Computed values

| formula | space group | functional | remark | density [g/cm³] |
|---|---|---|---|---|
| SnY₂Ge₂ | P4/mbm | r2SCAN | elastically unstable | 6.31 |
| bismuth scandate | C2/m | r2SCAN | - | 7.01 |
| CuLa₂ | Cmcm | r2SCAN | - | 6.63 |
| FeZnMg₃₀O₃₂ | P4/mmm | r2SCAN+U | - | 3.79 |
| CeMn2Si2 | I4/mmm | r2SCAN | - | 5.71 |
| Ni₄Cu₃AgO₁₂ | Im3̄ | r2SCAN+U | - | 6.49 |
| Fe₂Na₄K₂O₅ | P4₂/mnm | r2SCAN+U | - | 2.86 |
| AgPd₄Sr₂Sb₃ | P4̄m2 | r2SCAN | - | 7.82 |
| Fe₂Mn | Cmcm | r2SCAN | - | 7.05 |
| Bi₂Ba₆Te₃O₁₈ | Immm | r2SCAN | - | 6.88 |
| Zr8C2O | C2/m | r2SCAN | - | 6.40 |
| Bi₄AuPt₃Sr₂ | P4̄m2 | r2SCAN+rVV10 | - | 11.5 |
| CaNiO3 | P63/mmc | r2SCAN+U | elastically unstable | 4.47 |
| Sn₃PdY | I4mm | r2SCAN | - | 7.27 |
| GaYO₃ | R3̄c | r2SCAN | - | 6.26 |
| Pd₂CuF₆ | P4₂/mnm | r2SCAN | - | 5.54 |